Computed values

the reaction CH3C(O)2CHC(CH3)O* → CH3C(CH)O* + CH3C(O)O* on Mo(321) / harmonic transition-state theory on RPBE//rev-vdW-DF2 / log10(k_1/s⁻¹), forward step, T = 200 °C: 6.3 / log10(k_1/s⁻¹), forward step, T = 300 °C: 7.5 / log10(k_1/s⁻¹), forward step, T = 400 °C: 8.4 / log10 of the reverse rate constant in s⁻¹ at 300 °C, per site at unit coverages: -3.1